With SevenNet-0 (machine-learned potential), we obtain for Mn2PtGe (P4/mmm) (uniaxial ε_[100] = -3.6%, ε⊥ = 0) a strain energy of 8.855 meV atom⁻¹ and a σ (uniaxial, tension positive) of -5.081 GPa. With DFT-r2SCAN, we obtain for shirokshinite (KNaMg2Si4O10F2) (uniaxial ε_[100] = -4.5%, ε⊥ = 0) a strain energy of 19.18 meV atom⁻¹ and a σ (uniaxial, tension positive) of -11.06 GPa. With PET-OMAD-S (machine-learned potential), we obtain for LaCuO3 (R-3c) (-1% biaxial strain in the (10-10) plane) a strain energy of 1.359 meV atom⁻¹ and an avg. in-plane stress (+ = tension) of -1.676 GPa. With DFT-r2SCAN, we obtain for antifluorite Li2O (+2.4% equibiaxial strain in (110)) a strain energy of 5.573 meV atom⁻¹ and an avg. in-plane stress (+ = tension) of 4.470 GPa. Calculations on zinc-blende AlN (-1% equibiaxial strain in (001)) with DFT-r2SCAN yield a strain energy of 2.138 meV atom⁻¹ and an avg. in-plane stress (+ = tension) of -3.149 GPa. With EAM (force field), we obtain for C16 Zr2Ni (I4/mcm) (+1.5% uniaxial strain along [110]) a strain energy of 1.603 meV atom⁻¹ and a σ (uniaxial, tension positive) of 1.899 GPa. Calculations on HfAuAl (F-43m) (+0.5% equibiaxial strain in (001)) with PET-OMAD-S (machine-learned potential) yield a strain energy of 0.640 meV atom⁻¹ and an avg. in-plane stress (+ = tension) of 1.047 GPa. Calculations on TiPdGe (F-43m) (-1.5% biaxial strain in the (110) plane) with vdW-DF-C09 yield a strain energy of 6.203 meV atom⁻¹ and an avg. in-plane stress (+ = tension) of -4.105 GPa.